Calculated properties

formula  space group  case  method  result
ZnVO₃  Cmcm, No. 63  (010) facet, film 20.3 angstroms in thickness  HSE  highest spin moment of any atom 0.788 μ_B
K₂NiO₂  -  film, in (110) orientation,, thickness t ≈ 11 Å  PBEsol+SOC  highest spin moment of any atom 1.198 μ_B; largest orbital moment magnitude on any atom 0.011 μ_B
LaCrF6  Fm-3m  -  r²SCAN+rVV10  highest spin moment of any atom 2.543 μ_B
V2GeO6  C2/m  (100) surface, 13.8 Å film  HSE  highest spin moment of any atom 0.854 μ_B